Calculated properties

With PBEsol+D3(BJ), we obtain for a neutral As vacancy (site 2 of 3) in Al7P4As3 (space group R3m) (42-atom cell, from the pure elements) (remark: doubtful: it includes the strain energy of another functional's geometry) a defect formation energy of 4.05 eV. With DFT (r2SCAN), we obtain for the neutral Ti vacancy in a sheet of zirconium titanium selenide (Zr2TiSe6) (36-atom host supercell, chemical potentials taken from the elemental phases) (remark: doubtful: it includes the strain energy of another functional's geometry) a defect formation energy of 7.13 eV. With SevenNet-0 (machine-learned potential), we obtain for the neutral Zn vacancy in ordered Mg0.5Cd0.25Zn0.25O (space group #156) (32-atom host supercell, chemical potentials taken from the elemental phases) a defect formation energy of 5.30 eV. Calculations on the neutral Hf vacancy in ordered Hf0.5Ti0.5C (space group #166) (28-atom host supercell, chemical potentials taken from the elemental phases) with SevenNet-l3i5 (machine-learned potential) yield a defect formation energy of 7.47 eV. With DFT (r2SCAN), we obtain for the neutral Mn vacancy in cesium manganese iodide (CsMnI3) (space group #194) (30-atom host supercell, chemical potentials taken from the elemental phases) (remark: doubtful: it includes the strain energy of another functional's geometry) a defect formation energy of 3.34 eV. With PET-OMAD-S (machine-learned potential), we obtain for the neutral Ti vacancy in ordered Hf0.5Ti0.5Si (space group #31) (32-atom host supercell, chemical potentials taken from the elemental phases) a defect formation energy of 3.10 eV. Calculations on neutral Si on the Sn site (next to 4 Sn) in ordered Sn0.75Si0.25 (space group #115) (supercell size: 32 atoms, chemical potential limit: Sn-rich) with PBE+D3(BJ) (remark: doubtful: it includes the strain energy of another functional's geometry) yield a defect formation energy of -0.09 eV. Calculations on neutral Ta on the Ti site in titanium tantalum silicide (TiTaSi2) (space group #166) (28-atom host supercell, chemical potentials taken from the elemental phases) with DFT (PBE) yield a defect formation energy of 0.86 eV. With DFT (LDA), we obtain for the neutral P vacancy (next to 3 Mo) in ordered W0.5Mo0.5PCl (space group #156) (24-atom host supercell, chemical potentials taken from the elemental phases) (remark: doubtful: it includes the strain energy of another functional's geometry) a defect formation energy of 2.55 eV. With PW91, we obtain for the neutral Se vacancy (next to 2 Sn and 1 Zr) in a sheet of zirconium tin selenide (ZrSnSe4) (36-atom host supercell, chemical potentials taken from the elemental phases) (remark: doubtful: it includes the strain energy of another functional's geometry) a defect formation energy of 0.63 eV. Calculations on the neutral N vacancy in In2CN (space group #166) (28-atom host supercell, chemical potentials taken from the elemental phases) with SevenNet-l3i5 (machine-learned potential) yield a defect formation energy of -1.87 eV. With DFT (r2SCAN), we obtain for the neutral O vacancy (site 2 of 3) in titanium vanadium oxide (Ti3VO8) (space group #65) (24-atom host supercell, chemical potentials taken from the elemental phases) (remark: doubtful: it includes the strain energy of another functional's geometry) a defect formation energy of 4.39 eV. Calculations on the neutral Si vacancy (site 4 of 5) in CSi5 (space group #187) (supercell size: 36 atoms, chemical potential limit: C-rich) with PET-OMat-S (machine-learned potential) yield a defect formation energy of 2.13 eV. Calculations on a neutral Ge vacancy (site 1 of 2) in YGe2InTe5 (space group P3m1) (36-atom cell, from the pure elements) with vdW-DF-cx (remark: doubtful: it includes the strain energy of another functional's geometry) yield a defect formation energy of 0.72 eV. Calculations on a neutral O vacancy (site 2 of 2) in Li2TaNbO6 (space group R3) (40-atom cell, from the pure elements) with DFT (PBEsol) (remark: doubtful: it includes the strain energy of another functional's geometry) yield a defect formation energy of 6.31 eV. Calculations on a neutral Zr interstitial in m-zirconia (supercell size: 24 atoms, chemical potential limit: Zr-rich) with DFT (PBEsol) (remark: doubtful: it includes the strain energy of another functional's geometry) yield a defect formation energy of 3.16 eV. With PET-OMat-S (machine-learned potential), we obtain for a neutral Si vacancy (site 1 of 8) in TiPtSi2 (space group Pm) (32-atom cell, from the pure elements) a defect formation energy of 1.73 eV. Calculations on the neutral Zr vacancy in perovskite barium zirconium sulfide (40-atom host supercell, chemical potentials taken from the elemental phases) with vdW-DF-C09 (remark: doubtful: it includes the strain energy of another functional's geometry) yield a defect formation energy of 7.38 eV. Calculations on the neutral Si vacancy (site 5 of 5) in silicon carbide (SiC) (space group #8) (supercell size: 30 atoms, chemical potential limit: Si-rich) with DFT (LDA) (remark: doubtful: it includes the strain energy of another functional's geometry) yield a defect formation energy of 1.42 eV. With DFT (PBEsol), we obtain for a neutral Al vacancy in AlBN2 (space group Pm) (32-atom cell, from the pure elements) a defect formation energy of 5.52 eV. Calculations on neutral Si on the Zn site in chalcopyrite-type zinc silicon phosphide (32-atom host supercell, chemical potentials taken from the elemental phases) with DFT (LDA) (remark: doubtful) yield a defect formation energy of 1.84 eV. With MACE-MPA-0 (machine-learned potential), we obtain for the neutral As vacancy (site 1 of 2) in ordered AlP0.75As0.25 (space group #6) (32-atom host supercell, chemical potentials taken from the elemental phases) a defect formation energy of 3.29 eV. Calculations on a neutral Te vacancy (site 1 of 4) in Sb2SeTe2 (space group P1) (30-atom cell, from the pure elements) with SevenNet-l3i5+D3(BJ) (machine-learned potential) yield a defect formation energy of 1.25 eV. With MACE-MPA-0+D3(BJ) (machine-learned potential), we obtain for a neutral Zn interstitial in ordered Mg0.5Zn0.5SnO3 (space group #146) (40-atom host supercell, chemical potentials taken from the elemental phases) a defect formation energy of 1.92 eV.